{"formula": "hexagonal BAs", "sg": "P6₃/mmc", "xc": "vdW-DF", "lowest optical phonon at the zone centre (negative if imaginary) [cm⁻¹]": -37.77}
{"formula": "t-ZrO₂", "xc": "r²SCAN", "shear modulus (Hill average) [GPa]": 71.08, "Young's modulus (Hill average) [GPa]": 189.6, "elastic constant C11 [GPa]": 375.9, "elastic constant C12 [GPa]": 228.5, "elastic constant C13 [GPa]": 64.53, "experiment": "Young's modulus 200 GPa (TZP ceramic); ZrO2 (monoclinic, P21/c): shear modulus 96.5 GPa"}
{"formula": "half-Heusler YPdBi", "case": "uniaxial [110] strain of +1%", "xc": "r²SCAN", "volume [Å³ per atom]": 25.1}
{"formula": "orthorhombic ZnGeN2", "sg": "Pna21", "case": "+3% biaxial strain in the (001) plane", "xc": "HSE06@PBE", "calculated band gap [eV]": 2.82, "experiment": "unstrained ZnGeN2 (orthorhombic, Pna21): band gap 3.3 eV (direct)"}